First-principles data

At the TM level, Si$_2$AsNO [P2$_1$, No. 4] (remark: doubtful: it includes the strain energy of another functional's geometry) shows an energy of mixing ΔE$_{mix}$ (reference states: Si$_2$N$_2$O and Si$_2$As$_2$O, both in space group Cmc21) of 145.1 meV/atom.
According to r2SCAN, Si$_4$AsN$_3$O$_2$ [P1, No. 1] (remark: doubtful: the cell and its end members may not have kept one structure) has an energy of mixing ΔE$_{mix}$ (reference states: Si$_2$N$_2$O and Si$_2$As$_2$O, both in space group Cmc21) of 192.7 meV/atom.